Calculated properties

1. fluorine substituting for oxygen in amorphous indium gallium zinc oxide (In:Ga:Zn = 1:3:6): DD-PBE0 (remark: a learned potential made the glass; not checked against measurements; some of its traps are shallow in r2SCAN, and may ionise in a larger cell) std. dev. of the charge-state transition level ε(+1/-1) over sites 0.20 eV
2. interstitial O in amorphous In-Ga oxide (In:Ga = 1:1): HISS (remark: a learned potential made the glass; not checked against measurements, and a related check on crystals missed) std. dev. of the charge-state transition level ε(0/-2) over sites 0.23 eV, standard deviation of ε(0/-2) − E_VBM across sites 0.21 eV
3. an O vacancy holding one H in amorphous Sn-Zn oxide (Sn:Zn = 1:1): DD-PBE0 (remark: a learned potential made the glass; not checked against measurements; some of its traps are shallow in r2SCAN, and may ionise in a larger cell) std. dev. of the charge-state transition level ε(+1/-1) over sites 0.36 eV, std. dev. of ε(+1/-1) across sites, each charge state taken after any hop to lower energy 0.23 eV
4. F occupying the oxygen site in a-Ga₂O₃: DD-PBE0 (remark: a learned potential made the glass; not checked against measurements) std. dev. of the charge-state transition level ε(+1/-1) over sites 0.18 eV